Task: estimate the r²SCAN result for LiSrAlH6 (space group F-43m, no. 216).
Answer: high-frequency dielectric constant 3.59, frequency of the lowest-lying optic mode at the zone centre 209 cm-1, maximum zone-center phonon frequency with LO-TO splitting 1667 cm-1 and mean wavenumber of the polar vibrational modes 359 cm-1

Q: What does HSE06 give for RbNaSiO3 (space group P21)?
A: The theoretical band gap is 5.69 eV.